Task: estimate the r2SCAN+rVV10 result for hafnium(II) chloride (space group No. 62).
Answer: net magnetic moment 0.00 μB/atom

Task: estimate the the Bethe-Salpeter equation (on r2SCAN's bands, from HSE06's gap) result for beryllium carbonate (space group No. 152) (gap: HSE06).
Answer: photon energy of the first bright exciton (counted from HSE06's gap) 6.27 eV